{"formula": "B3Al3P2Sb4", "sg": "P3m1", "xc": "r2SCAN", "crystallographic density D_x [g/cm3]": 4.579, "average nearest-neighbor distance ⟨d_NN⟩ [angstrom]": 2.315, "lattice constant a [angstrom]": 3.217, "lattice parameter c [angstrom]": 26.80, "average distance from the B site to its 4 nearest neighbors [angstrom]": 2.080}
{"formula": "Sn4S3Te", "sg": "C2/m", "xc": "r2SCAN", "crystallographic density D_x [g/cm3]": 5.498, "average nearest-neighbor distance ⟨d_NN⟩ [angstrom]": 2.862, "lattice constant a [angstrom]": 14.11, "unit cell dimension b [angstrom]": 4.207, "lattice parameter c [angstrom]": 7.184, "conventional-cell β [deg]": 98.42}
{"formula": "Al7Sb (aluminum antimonide)", "sg": "P-6m2", "xc": "r2SCAN", "crystallographic density D_x [g/cm3]": 3.649, "average nearest-neighbor distance ⟨d_NN⟩ [angstrom]": 2.850, "lattice constant a [angstrom]": 5.767, "lattice parameter c [angstrom]": 4.908, "average distance from the Al site to its 12 nearest neighbors [angstrom]": 2.923}
{"formula": "Co3NiSi8 (cobalt nickel silicide)", "sg": "Pm-3m", "case": "under biaxial strain of +4.5% in the (110) plane", "xc": "r2SCAN", "crystallographic density D_x [g/cm3]": 4.840, "average nearest-neighbor distance ⟨d_NN⟩ [angstrom]": 2.320, "shortest Co–neighbor distance in the first coordination shell [angstrom]": 2.314, "largest Co–ligand distance in the first coordination shell [angstrom]": 2.360, "ε_⊥ (normal to the (110) plane) [%]": -4.203}
{"formula": "Ca2Ge4As3P", "sg": "Pm", "xc": "rVV10", "crystallographic density D_x [g/cm3]": 4.441, "average nearest-neighbor distance ⟨d_NN⟩ [angstrom]": 2.677, "lattice constant a [angstrom]": 6.901, "unit cell dimension b [angstrom]": 3.989, "lattice parameter c [angstrom]": 8.812, "conventional-cell β [deg]": 105.1}
{"formula": "potassium peroxydicarbonate (KCO3)", "sg": "R-3c", "xc": "r2SCAN", "crystallographic density D_x [g/cm3]": 1.882, "average nearest-neighbor distance ⟨d_NN⟩ [angstrom]": 1.563, "lattice constant a [angstrom]": 5.534, "lattice parameter c [angstrom]": 19.79, "average distance from the K site to its 6 nearest neighbors [angstrom]": 2.742}
{"formula": "strontium hafnate (SrHfO3)", "sg": "C2/m", "xc": "r2SCAN", "crystallographic density D_x [g/cm3]": 6.910, "average nearest-neighbor distance ⟨d_NN⟩ [angstrom]": 2.099, "unit cell dimension b [angstrom]": 3.871, "lattice parameter c [angstrom]": 6.763, "conventional-cell β [deg]": 96.54, "average distance from the Hf site to its 6 nearest neighbors [angstrom]": 2.110, "experiment": "SrHfO3 (perovskite): density = 7.74 g/cm³ (from unit-cell volume)"}
{"formula": "Sr2K3TlO4 (strontium potassium thallium oxide)", "sg": "Cm", "xc": "rVV10", "crystallographic density D_x [g/cm3]": 4.300, "average nearest-neighbor distance ⟨d_NN⟩ [angstrom]": 2.512, "lattice constant a [angstrom]": 18.12, "unit cell dimension b [angstrom]": 3.748, "lattice parameter c [angstrom]": 6.424, "conventional-cell β [deg]": 96.93}
{"formula": "Ga2Al2AsSb3", "sg": "Cm", "xc": "r2SCAN", "crystallographic density D_x [g/cm3]": 4.785, "average nearest-neighbor distance ⟨d_NN⟩ [angstrom]": 2.568, "lattice constant a [angstrom]": 14.15, "unit cell dimension b [angstrom]": 4.266, "lattice parameter c [angstrom]": 7.399, "conventional-cell β [deg]": 100.1}
{"formula": "RbVI3 (rubidium vanadium iodide)", "sg": "P6_3/mmc", "xc": "HSE06", "remark": "not the ground state", "crystallographic density D_x [g/cm3]": 4.281, "average nearest-neighbor distance ⟨d_NN⟩ [angstrom]": 3.105, "lattice constant a [angstrom]": 8.145, "lattice parameter c [angstrom]": 6.983, "average distance from the Rb site to its 12 nearest neighbors [angstrom]": 4.165}
{"formula": "LiInSSe", "sg": "I2_12_12_1", "xc": "PBEsol", "crystallographic density D_x [g/cm3]": 4.027, "average nearest-neighbor distance ⟨d_NN⟩ [angstrom]": 2.462, "lattice constant a [angstrom]": 5.720, "unit cell dimension b [angstrom]": 5.881, "lattice parameter c [angstrom]": 11.41, "average distance from the Li site to its 4 nearest neighbors [angstrom]": 2.474}
{"formula": "AuCoS2 (gold cobalt sulfide)", "sg": "R-3m", "xc": "r2SCAN", "crystallographic density D_x [g/cm3]": 7.885, "average nearest-neighbor distance ⟨d_NN⟩ [angstrom]": 2.264, "lattice constant a [angstrom]": 3.358, "lattice parameter c [angstrom]": 20.70, "average distance from the Au site to its 2 nearest neighbors [angstrom]": 2.313}